Computed values

Formula, Symmetry, Case, Theory, Remark, Result
diamond cubic Si, Fd-3m, "Cu on Si's site, net spin 0 μB at charge -1 and 1 μB at charge -2", DD-r2SCAN, the spin is unsure, "offset ΔQ of the potential energy curve minima for charge states -1 and -2 1.32 amu^½ Å; max. atomic displacement, -1/-2 0.08 Å"
4H-CSi, -, "Be-on-C substitution, quasi-cubic C site, spin moment 1 μB in charge state +3 and 0 μB in charge state +2", HSE06 hybrid DFT, it has rearranged away from the named sites, "offset ΔQ of the potential energy curve minima for charge states +3 and +2 1.91 amu^½ Å; max. atomic displacement, +3/+2 0.23 Å"
GaInO₄Zn, "P2/m, No. 10", "vacancy–Ga complex (V_O–Ga_Zn), with an ordered cation distribution, O site with local environment 3 In + 1 Zn, mean neighbour distance 2.12 Å, net spin moment 1 μB when the charge is +2 and 0 μB when it is +1, in a metastable geometry when it is +1", r2SCAN meta-GGA, one charge is never the lowest (negative U); the pair isn't bound at some charges, "offset ΔQ of the potential energy curve minima for charge states +2 and +1 7.75 amu^½ Å; max. atomic displacement, +2/+1 0.84 Å"
monoclinic HfO2, P21/c, "Sr on Hf's site next to interstitial H, net spin 1 μB at charge +2 and 0 μB at charge +1, in a metastable form at charge +1", HISS, -, "offset ΔQ of the potential energy curve minima for charge states +2 and +1 3.62 amu^½ Å; max. atomic displacement, +2/+1 0.16 Å"